Computed values

Q: What does DFT-LDA give for CsMg4As3 (space group P4/mmm) (remark: doubtful: it includes the strain energy of another functional's geometry)?
A: The formation energy per atom is -0.7 eV per atom.

Task: estimate the HSE result for In4AlP4As (space group I-4m2).
Answer: formation energy per atom -0.4 eV per atom

Q: What does PET-OMat-S (machine-learned potential) give for Al4Cu2MoNb (space group #115)?
A: The formation energy per atom is -0.2 eV per atom.

Q: What does r²SCAN give for InIrRuTi (space group #216)?
A: The formation energy per atom is -0.6 eV per atom.

Q: What does GGA-PBEsol give for ordered MgMnS1.5Se0.5 (space group #160) (remark: not the ground state)?
A: The formation energy per atom is -0.9 eV per atom.

Q: What does r²SCAN give for ordered Sr2Sb0.25As0.75 (space group #38)?
A: The formation energy per atom is -1.0 eV per atom.

Q: What does HSE give for Ga2W5Hf (space group #115)?
A: The formation energy per atom is 0.1 eV per atom.

Q: What does r²SCAN+SOC give for Ag4PdCa (space group #216)?
A: The formation energy per atom is -0.2 eV per atom.

Task: estimate the r²SCAN result for PdPt3Ag4 (space group C222).
Answer: formation energy per atom 0.0 eV per atom

Task: estimate the optB88-vdW result for TaHf3CN3 (space group #25).
Answer: formation energy per atom -1.6 eV per atom

Q: What does GGA-PBEsol give for Ti4MgCaO8 (space group #38)?
A: The formation energy per atom is -3.0 eV per atom.

Task: estimate the MS2 result for ordered Al0.5Ga0.5Te0.25Se0.5S0.25 (space group #6) (remark: doubtful: it includes the strain energy of another functional's geometry).
Answer: formation energy per atom -0.7 eV per atom

Q: What does r²SCAN give for Ag4ZnCa (space group #216)?
A: The formation energy per atom is -0.1 eV per atom.

Q: What does GGA-PBEsol give for NaGeSb (space group #186)?
A: The formation energy per atom is -0.2 eV per atom.

Task: estimate the r²SCAN result for ordered Cs0.5K0.5InO (space group #8).
Answer: formation energy per atom -1.2 eV per atom

Q: What does GGA-PBEsol give for K2CdBr4 (space group C2/m)?
A: The formation energy per atom is -1.5 eV per atom.

Q: What does WC give for LiICl2 (space group P63/mmc)?
A: The formation energy per atom is -1.2 eV per atom.

Task: estimate the HSE result for NbRb3Se3Te (space group #160).
Answer: formation energy per atom -1.2 eV per atom

Q: What does MS-PBEl give for Pd3Si2 (space group #164)?
A: The formation energy per atom is -0.5 eV per atom.

Q: What does HSE give for VZrSi (space group #129) (remark: doubtful: it includes the strain energy of another functional's geometry)?
A: The formation energy per atom is -0.9 eV per atom.

Task: estimate the r²SCAN+rVV10 result for Pb2SrRb2Se4 (space group #12).
Answer: formation energy per atom -1.2 eV per atom

Task: estimate the r²SCAN+D3(BJ)-ATM result for YLaRb2Te4 (space group #10).
Answer: formation energy per atom -1.7 eV per atom

Q: What does HSE give for SnGaCa4 (space group #123) (remark: doubtful: it includes the strain energy of another functional's geometry)?
A: The formation energy per atom is -0.4 eV per atom.

Task: estimate the rev-vdW-DF2 result for ordered MgMnSi0.5Ge0.5 (space group #74) (remark: not the ground state).
Answer: formation energy per atom -0.2 eV per atom